Calculated properties

lithium zinc chloride Li₂ZnCl₄ [No. 227]
functional: PBE+D3
formation enthalpy: -1.68 eV/atom

InGaSSe [No. 160], 2D form, 1-layer-thick film
functional: DFT-PBE
remark: doubtful: it includes the strain energy of another functional's geometry
formation enthalpy: -0.56 eV/atom